DFT results

m-ZrO2, Cl substituting for O neighboring F substituting for O (Cl(O)–F(O)), charge +1, spin 1/2, on the O site with 3 Zr at a mean 2.09 Å and the O site with 3 Zr at a mean 2.09 Å, about C1 symmetry, nucleus: Zr with 5 O at 2.11 to 2.21 Å, 1 F at 2.30 Å and 1 Cl at 2.45 Å, with the most spin; r2SCAN on HSE06 geometries (remark: hardly checked against measurements for such a metal; much of the isotropic part may be the PAW potential's error; the isotropic part is numerically unsure by about 3 MHz; the orbital term is left out, and may be large; the isotropic part lacks core polarization; in a test radical the isotropic part was over 25% off the all-electron value); isotropic hyperfine parameter a for zirconium-91 75.8 MHz